Calculated properties

Compound & Symmetry & Case & Method & Remark & Result \\
\hline
O at the Σ5 (310)[001] symmetric tilt grain boundary in fcc Al & - & interstitially segregated, 3.96 solute atoms per square nanometre & r2SCAN + Landauer transport & this method missed its lab check on pure metals' clean boundaries; may not be converged & RA_doped − RA_clean 0.327 fΩ m²; RA 0.673 fΩ m²; mean electron reflectance 49.1 %; Landauer G/A 0.7307 ×10¹⁵ S/m² \\
an O vacancy with added NH near the interface of amorphous HfO2 on amorphous SiO2 & - & 1.2 Å into the amorphous HfO2 from interface 1 & HISS & one site in one model; a nearby site is lower; a lower state of another sort isn't counted; a lower structure may be missing; not checked against measurements & ΔE$_{pass}$ vs. gas-phase N$_2$ and H$_2$ molecules, negative if exothermic, E$_F$ at the mid-gap of a-HfO$_2$ -1.30 eV; passivation energy by reaction with NH$_3$ and release of H$_2$, negative if exothermic, Fermi level at midgap of amorphous HfO$_2$ -0.07 eV \\
monoclinic HfO2 & P21/c & Sr on Hf's site next to interstitial Li, net spin 0 μB at charge +1 and 1 μB at charge 0 & r2SCAN & one charge is never the lowest (negative U); one vibration describes it poorly; such values missed their lab check & effective vibrational quantum ħΩ at charge +1 along the generalized coordinate Q between charge states +1 and 0 54 meV; S$_{HR}$ in charge state 0, from the geometry of charge state +1 100; effective vibrational quantum ħΩ at charge 0 along the generalized coordinate Q between charge states +1 and 0 39 meV \\
the gas-phase dissociative ionization e⁻ + Si(tBu)Cl3 → SiCl3⁺ + tBu + 2 e⁻ & - & - & CCSD(T)//ωB97X-D3(BJ) & not checked against measurements & 0 K thermochemical threshold energy 11.59 eV \\
wurtzite BeO & - & hydrogen in an interstitial position ($\mathrm{H_{i}}$), charge -1, atom: Be with 1 H at 1.43 Å and 4 O at 1.68 to 1.85 Å, 1.4 Å from the defect & r2SCAN ΔSCF & such values missed their lab check, which had only other elements; functionals differ on Be's initial-state shifts & initial-state term of ΔE$_B$(Be 1s) (defective minus perfect crystal) -0.55 eV; screening contribution to the Be 1s binding-energy shift with respect to the pristine crystal -0.34 eV \\
Si(111) surface with all other surface sites capped by H & - & reaction Si3H8(g) → Si2H5* + SiH3* (dissociative adsorption) at two neighbouring top atoms (bare Si and bare Si), 1.15 nm² supercell & HSE06-D3(BJ)//r2SCAN+rVV10 & r2SCAN+rVV10 missed its lab check on barriers; a lower path may exist & surface reaction barrier from the adsorbed reactant, E$_{act}$ 0.56 eV; transition-state energy relative to the separated reactants -0.07 eV; backward reaction barrier 3.07 eV; overall energy barrier (largest rise from any state to a later one) 0.56 eV \\
second transition state in the aqueous oxidation of the Si-C bond of Si(OSiH3)2(OH)-CH3 (a cluster model of a low-k organosilicate) by H2SO5 & - & 3 further explicit waters, etchant at 1 mol/L, its parts already together, multistep oxidation; at this point: C-O forms, Si-C breaks, O-O breaks and 2 H transfers & B3LYP-D4/C-PCM & - & d(Si–C) for the bond to the leaving group 2.015 Å; unsigned wavenumber of the imaginary mode 510 1/cm \\
MgZnSe2 & P-4m2 & Sn on Zn's site, an ordered alloy & r2SCAN+rVV10 & - & number of unpaired electrons (q = +2) 0.0; number of unpaired electrons (q = +1) 1; number of unpaired electrons (q = 0) 0.0; on-site magnetic moment of Sn in the +1 charge state, integrated over the PAW sphere 0.18 Bohr magnetons \\
Si vacancy with added 2 H near the interface of pseudomorphic Si0.75Ge0.25 on Si(001) & - & Si side of interface 1, d = 3.4 Å & r2SCAN & one site in one model; the same calculation in HSE06 missed its lab check & 0/-1 trap level above the Si$_{0.75}$Ge$_{0.25}$ valence band edge 0.39 eV \\
NaCl-type Al$_{0.67}$Sc$_{0.33}$N with 4.17% Mg and 4.17% Hf substitution on the cation sublattice & - & unstressed, disorder represented by a single Al$_{28}$Sc$_{16}$Hf$_2$Mg$_2$N$_{48}$ quasirandom cell & LDA & the same calculation in HSE06 missed its lab check & computed E$_g$ (counting any defect levels) 1.05 eV \\
CdI2-type HfS$_2$ & - & titanium in an interstitial position ($\mathrm{Ti_{i}}$), using elemental reference phases for the atomic chemical potentials & rev-vdW-DF2 with HSE06 band edges & a lower state may be missing; not checked against measurements & formation energy (E$_F$ = E$_g$/2) -2.17 eV; lowest-formation-energy charge state at midgap 3 e \\
NH$_3$-assisted Si-N hydrolysis step in aqueous etching of SiCN (modeled by the Si(CH$_3$)(NH$_2$)$_2$-NHSiH$_3$ cluster) & - & 3 additional explicit H₂O, etchant at 1 mol L⁻¹, associative reaction path & ωB97M-V/SMD//B3LYP-D4 & this method missed its lab check; ωB97M-V's Si-N barriers are far below those from measured etch rates & gas-phase electronic energy component of the Gibbs free energy of activation at 25 °C -4.3 kJ mol⁻¹; continuum solvation term of the activation Gibbs energy ΔG‡ at 25 °C 2.8 kJ mol⁻¹; ZPE part of the Gibbs barrier (25 °C) 19.0 kJ mol⁻¹; thermal enthalpy component of the free energy barrier at 25 °C -7.2 kJ mol⁻¹; entropic contribution (−TΔS‡) to the Gibbs free energy of activation at 25 °C 70.2 kJ mol⁻¹ \\